First-principles data

- S diffusion along the coincident-site Rh(111)/Al2O3(0001) heterointerface (Al-terminated α-Al2O3), 3:1 supercell match, relative rotation 30°, with the strain (-2.2% and -2.2%) applied to Al2O3: RPBE (remark: the same calculation in r2SCAN missed its lab check; an idealized interface; the cell's two interfaces act on each other across the thin layer) energy difference between substitutional S and the most stable state of S there 0.00 eV, energy of the S_Rh–v_Rh pair above the most favourable S configuration there 0.35 eV, energy of the S interstitial/interstitialcy relative to the lowest-energy S configuration there 1.08 eV
- GB diffusion of S in fcc Cu, Σ9 (114)[1-10] symmetric tilt boundary: RPBE (remark: the same calculation in r2SCAN missed its lab check) energy difference between substitutional S and the most stable state of S there 0.00 eV, energy of the S_Cu–v_Cu pair above the most favourable S configuration there 0.41 eV, energy of the S interstitial/interstitialcy relative to the lowest-energy S configuration there 0.71 eV